Formula	Case	Functional	Remark	Result
Se vacancy with added 2 F near the interface of amorphous Al2O3 on monolayer WSe2	1.6 Å into the monolayer WSe2 from interface 1	HSE06+D3(BJ)	one site in one model; includes a wider rearrangement of the stack; this method missed its lab check	defect level (0/-1) above the valence band edge of monolayer WSe2 1.03 eV
O interstitial near the amorphous HfO2/monolayer WSe2 interface	0.2 Å into the monolayer WSe2 from interface 1, bonded to 1 Hf + 1 Se at charge 0, bonded to 3 Hf at charge -2	HISS	one site in one model; one charge is only metastable; the defect moves or rebonds away from this site; its depth differs with its charge; the same calculation in HSE06 missed its lab check	defect level (-1/-2) above the valence band edge of monolayer WSe2 -1.26 eV